PBEsol (partly with r²SCAN force constants) + T-matrix and Boltzmann transport run on zinc-blende BN, interstitial Zn, charge-neutral (remark: the same calculation in r2SCAN missed its lab check; rough, as it's largely extrapolated to long waves; from a small supercell, whose images affect the defect strongly) finished: lattice thermal conductivity (LTC) with 1 × 10^21 defects/cm^3 at room temperature = 56.7 W/m-K
r²SCAN + one-dimensional multiphonon theory with HSE06 coupling run on zinc-blende SiC, interstitial N, total magnetic moment 0 μB for q = +1 and 1 μB for q = 0 (remark: the spin is unsure; a lower electronic state was found; other routes probably dominate; such values missed their lab check badly, and real capture can be far faster) finished: direct multiphonon-emission cross section for conduction-band electron capture at room temperature, q = +1 = 2.1e-21 cm²
r²SCAN ΔSCF on HSE06 geometries run on Al2O3 on InGaZn4O7 (both amorphous), O atom (bonded to 2 Al at 1.74 to 1.76 Å and 1 Zn at 1.93 Å; bonded to the added Zn; 3.1 Å into the amorphous Al2O3 from the interface) at Zn on Al's site (charge -1; 2.1 Å into the amorphous Al2O3 from the interface) in a stack (remark: atoms' shifts narrowly missed their lab check; one small model of the interface) finished: ΔEB(O 1s) relative to the same atom in the defect-free system = -1.14 eV
r²SCAN+rVV10 run on SiO2 (amorphous, surface OH: 4.1 nm⁻²), band of the Si-O stretch of OH bonded to Hf and Si (one mode per cell) at the reacting site before the step O-H* + O-HfBr3* → (O)2HfBr2* + HBr (earlier: HfBr4 binds at O-H and loses Br as HBr), simulation cell of 1.5 nm² (remark: one small patch, and a learned potential made the glass) finished: mean bond distance of the stretching bonds = 1.676 Å, longitudinal interatomic force constant (Cartesian IFC) of the bond = 18.5 eV/Å², portion of the band attributable to the stated motion = 75 %
harmonic transition-state theory on RPBE//rev-vdW-DF2 run on dissociation of adsorbed MoOCl4 into adsorbed MoOCl3 and Cl on Cl-precovered Mo(110) (8.0 Cl atoms per nm²), A = 1.12 nm² (remark: the layer rearranges into a higher form than its reference, and a lower one may exist; any barrier to entering the layer is left out; only an estimate, as no saddle converged) finished: decadic logarithm of the reactive sticking coefficient at 300 °C in the absence of blocking by the layer = -20.0
r²SCAN ΔSCF on HSE06 geometries run on Al2O3 layer on the (0001) surface of GaN, O atom (bonded to 3 Al at 1.74 to 1.83 Å; 3.4 Å from the defect's centre; 1.4 Å into the amorphous Al2O3 from the interface at the N face (000-1) of GaN) at an N dangling bond (backed by three Ga) with O in place of the N (charge 0; 1.2 Å into the GaN from the interface at the N face (000-1) of GaN) in a stack (remark: atoms' shifts narrowly missed their lab check; one small model of the interface; the glass has partly ordered) finished: ΔEB(O 1s) relative to the same atom in the defect-free system = -0.07 eV
LC-ωPBE-D3(BJ)/SMD//B3LYP-D4 run on the aqueous oxidation of the Ge-H bond of GeH2(GeH3)-H (a cluster model of germanium) by H2O2 with HF, 3 further explicit waters, etchant at 1 mol/L, its parts already together, one-step oxidation (remark: this method missed its lab check; the change with temperature is unreliable; B3LYP-D4 and ωB97M-V disagree, so the saddle may be misplaced; ωB97M-V's barriers for Ge and SiGe are far above those from measured etch rates) finished: decadic logarithm of the Eyring–Polanyi rate per bond in s⁻¹ at 80 °C with the pre-formed etchant complex at 1 mol dm⁻³ = -13.8
r²SCAN+rVV10 run on bare Ru(0001), O atom (bonded to H and C, and to Ru of the surface) of intact adsorbed tBuOH, coverage 0.99 per nm² finished: bonded O–H distance = 0.97 Å, bonded O–C distance = 1.47 Å, O–Ru(surf) bond length = 2.24 Å, vertical offset Δz from the highest non-H atom of the pre-adsorption surface = 2.3 Å
r2SCAN meta-GGA run on Zr in No. 194, mode I cleavage on (11-20), cleaved between atomic layers spaced 1.62 Å apart (remark: r2SCAN probably overstates the clean faces' magnetism) finished: normal traction Tn at rigid opening δ = 0.15 Å = 7.48 GPa, normal traction Tn at rigid opening δ = 0.3 Å = 12.1 GPa, normal traction Tn at rigid opening δ = 0.45 Å = 14.7 GPa, normal traction Tn at rigid opening δ = 0.6 Å = 16.3 GPa, normal traction Tn at rigid opening δ = 0.8 Å = 17.4 GPa, normal traction Tn at rigid opening δ = 1.05 Å = 16.7 GPa
ωB97M-V/SMD//B3LYP-D4 run on intermediate in the aqueous cleavage of the Si-O bond of Si(OSiH3)(CH3)2-OSiH3 (a cluster model of a low-k organosilicate) by HF2⁻ with NH4⁺, 3 further explicit waters, etchant at 1 mol/L, its parts already together, associative path; at this point: adduct finished: WBI of the Si–O bond to the leaving group = 0.42, intrinsic atomic orbital (IAO) charge on the Si center = 1.67 e, leaving-oxygen IAO charge = -0.95 e, Si-F WBO (newly formed bond) = 0.40
HSE06 hybrid DFT run on beta-Ga2O3 in C2/m, N on O's site next to interstitial Li, charge +1, spin 1/2, on the O site with 3 Ga at a mean 1.87 Å, about C1 symmetry, nucleus: Ga with 3 O at 1.83 to 1.86 Å and 1 N at 1.89 Å, 1.89 Å from the atom with the most spin (remark: the isotropic part lacks core polarization) finished: smallest-magnitude principal value of the ⁶⁹Ga hyperfine tensor = -119 MHz, middle principal value of A(⁶⁹Ga) by magnitude = -126 MHz, ⁶⁹Ga A-tensor eigenvalue of largest magnitude = -129 MHz
r2SCAN meta-GGA run on MgZn3Se4 in P-43m, Au on Mg's site, an ordered alloy (remark: this charge state isn't settled) finished: d_min(Au–Se), q = +1 = 2.52 Å, displacement of Au from the lattice site in charge state +1 = 0.21 Å